First-principles data

| crystal | case | functional | remark | result |
|---|---|---|---|---|
| amorphous In-Ga oxide (In:Ga = 1:1) | In atom (bonded to 6 O; 3.98 Å from the defect) at an O vacancy holding two H (charge 0; as two H on metals; the missing O was bonded to 1 In and 2 Ga; nearest metals Ga at 1.9 Å, Ga at 2.0 Å, In at 2.2 Å, In at 3.5 Å and Ga at 3.7 Å) | r²SCAN | such values missed their lab check, which had only other elements; a learned potential made the glass | indium-115 quadrupolar coupling C_Q -220 MHz; electric field gradient asymmetry parameter 0.46 |
| amorphous In-Ga-Zn-O (In:Ga:Zn = 10:1:1) | In atom (neighbours O at 2.02, 2.09, 2.10 and 2.11 Å; nearest metal Zn at 3.36 Å; 2.11 Å from the defect) at an O vacancy (charge +2; the missing O was bonded to 3 In; nearest metals In at 2.1 Å, In at 2.3 Å, In at 2.5 Å, In at 2.9 Å and In at 3.4 Å) | r²SCAN | such values missed their lab check, which had only other elements; a learned potential made the glass | indium-115 quadrupolar coupling C_Q 549 MHz; electric field gradient asymmetry parameter 0.39 |
| amorphous In-Ga-Zn-O (In:Ga:Zn = 1:2:1) | In atom (bonded to 5 O; 3.45 Å from the defect) at interstitial H (charge -1; as H on metal; nearest metals Zn at 1.7 Å, Ga at 1.9 Å, Zn at 2.6 Å, Ga at 2.9 Å and In at 3.0 Å) | HSE06 on r²SCAN geometries | such values missed their lab check, which had only other elements; a learned potential made the glass; usually not the lowest form at this charge; includes a lasting rearrangement of the glass; the sign means little, as η is near 1 | indium-115 quadrupolar coupling C_Q -108 MHz |
| amorphous form of In2O3 | In atom (bonded to 6 O at 2.12 to 2.40 Å), non-defective cell, melt-quench realization 1 | HSE06 on r²SCAN geometries | such values missed their lab check, which had only other elements; a learned potential made the glass | indium-115 quadrupolar coupling C_Q -191 MHz |
| amorphous In-Ga-Zn oxide (In:Ga:Zn = 3:1:1) | In atom (bonded to 6 O; 3.51 Å from the defect) at an O vacancy (charge 0; the missing O was bonded to 2 In and 1 Ga; nearest metals Ga at 1.6 Å, In at 1.9 Å, In at 2.6 Å, In at 3.5 Å and In at 3.7 Å) | LAK on r²SCAN geometries | such values missed their lab check, which had only other elements; a learned potential made the glass; it may ionize in a larger cell | indium-115 quadrupolar coupling C_Q 169 MHz |
| amorphous In-Ga-Zn-O (In:Ga:Zn = 3:2:1) | In atom (with a share of the trapped electrons; neighbours O at 2.20, 2.22, 2.23, 2.41 and 2.61 Å; nearest metal Ga at 2.82 Å; 6.3 Å from the defect) at an O vacancy holding one H (charge -1; as H on metal; the missing O was bonded to 3 In and 1 Ga; nearest metals Ga at 2.0 Å, In at 2.3 Å, In at 2.3 Å, In at 2.8 Å and Zn at 3.5 Å) | HSE06 on r²SCAN geometries | such values missed their lab check, which had only other elements; a learned potential made the glass; it may ionize in a larger cell; metals trap two of the electrons, and in HSE06 such forms are almost never as stable as charge +1; includes a lasting rearrangement of the glass | indium-115 quadrupolar coupling C_Q 243 MHz; electric field gradient asymmetry parameter 0.83 |
| amorphous In-Ga-Zn oxide (In:Ga:Zn = 1:1:2) | In atom (bonded to 6 O; 2.35 Å from the defect) at an O vacancy holding one H (charge +1; as H on metal; the missing O was bonded to 3 In and 1 Zn; nearest metals Zn at 1.9 Å, In at 2.2 Å, In at 2.3 Å, In at 2.7 Å and Zn at 3.6 Å) | LAK on r²SCAN geometries | such values missed their lab check, which had only other elements; a learned potential made the glass; includes a lasting rearrangement of the glass | indium-115 quadrupolar coupling C_Q -185 MHz |
| low-density non-crystalline InGaZnO4 (mass density 5.53 g/cm³) | In atom (bonded to 5 O; to 6 O without the defect; 2.52 Å from the defect) at interstitial H (charge -1; as a hydroxyl; nearest metals Zn at 2.4 Å, In at 2.5 Å, In at 2.5 Å, In at 2.6 Å and Ga at 2.9 Å) | r²SCAN | such values missed their lab check, which had only other elements; a learned potential made the glass; it may ionize in a larger cell; metals trap two of the electrons, and in HSE06 such forms are almost never as stable as charge +1 | indium-115 quadrupolar coupling C_Q 282 MHz; electric field gradient asymmetry parameter 0.72 |
| amorphous indium zinc oxide with an atomic In:Zn ratio of 2:1 | In atom (bonded to 6 O; to 5 O without the defect; 2.65 Å from the defect) at interstitial H (charge -1; as a hydroxyl; nearest metals Zn at 2.6 Å, In at 2.7 Å, In at 2.8 Å, Zn at 2.9 Å and In at 3.1 Å) | r²SCAN | such values missed their lab check, which had only other elements; a learned potential made the glass; it may ionize in a larger cell; metals trap two of the electrons, and in HSE06 such forms are almost never as stable as charge +1 | indium-115 quadrupolar coupling C_Q -319 MHz; electric field gradient asymmetry parameter 0.34 |
| amorphous In-Ga-Zn-O (In:Ga:Zn = 4:2:3) | In atom (bonded to 6 O; 3.22 Å from the defect) at an O vacancy holding one H (charge +1; as H on metal; the missing O was bonded to 3 In; nearest metals In at 2.0 Å, In at 2.2 Å, In at 2.2 Å, Ga at 3.0 Å and Zn at 3.1 Å) | r²SCAN | such values missed their lab check, which had only other elements; a learned potential made the glass | indium-115 quadrupolar coupling C_Q -268 MHz; electric field gradient asymmetry parameter 0.34 |
| amorphous In-Ga-Zn oxide (In:Ga:Zn = 1:3:2) | In atom (bonded to 4 O; 3.16 Å from the defect) at interstitial H (charge -1; as H on metal; nearest metals Zn at 1.7 Å, Zn at 2.1 Å, Ga at 2.5 Å, In at 3.2 Å and Zn at 3.4 Å) | r²SCAN | such values missed their lab check, which had only other elements; a learned potential made the glass; usually not the lowest form at this charge | indium-115 quadrupolar coupling C_Q -301 MHz; electric field gradient asymmetry parameter 0.25 |
| amorphous In-Ga-Zn-O (In:Ga:Zn = 3:1:2) | In atom (neighbours O at 2.09, 2.12, 2.15, 2.20 and 2.32 Å; nearest metal Zn at 2.86 Å; 3.5 Å from the defect) at interstitial H (charge +1; as a hydroxyl; nearest metals Zn at 2.3 Å, Zn at 2.5 Å, Zn at 2.5 Å, In at 2.6 Å and In at 2.7 Å) | HSE06 on r²SCAN geometries | such values missed their lab check, which had only other elements; a learned potential made the glass | indium-115 quadrupolar coupling C_Q -179 MHz; electric field gradient asymmetry parameter 0.21 |
| amorphous In-Ga-Zn-O (In:Ga:Zn = 2:1:1) | In atom (bonded to 5 O at 2.04 to 2.18 Å), non-defective cell, melt-quench realization 6 | r²SCAN with semicore states | such values missed their lab check, which had only other elements; a learned potential made the glass | indium-115 quadrupolar coupling C_Q 272 MHz |
| amorphous In-Ga-Zn-O (In:Ga:Zn = 5:1:6) | In atom (bonded to 6 O at 2.12 to 2.32 Å), non-defective cell, melt-quench realization 3 | r²SCAN | such values missed their lab check, which had only other elements; a learned potential made the glass | indium-115 quadrupolar coupling C_Q 183 MHz; electric field gradient asymmetry parameter 0.61 |
| amorphous In-Ga-Zn oxide (In:Ga:Zn = 2:1:3) | In atom (bonded to 5 O; 2.47 Å from the defect) at an O vacancy holding two H (charge +2; as one H on metal and a hydroxyl; the missing O was bonded to 1 In and 3 Zn; nearest metals Zn at 1.7 Å, Zn at 2.2 Å, Zn at 2.2 Å, In at 2.5 Å and Zn at 3.0 Å) | LAK on r²SCAN geometries | such values missed their lab check, which had only other elements; a learned potential made the glass | indium-115 quadrupolar coupling C_Q 385 MHz |
| amorphous In-Zn oxide (In:Zn = 5:1) | In atom (bonded to 5 O at 2.10 to 2.29 Å), defect-free, quenched sample 2 | HSE06 on r²SCAN geometries | such values missed their lab check, which had only other elements; a learned potential made the glass | indium-115 quadrupolar coupling C_Q -156 MHz |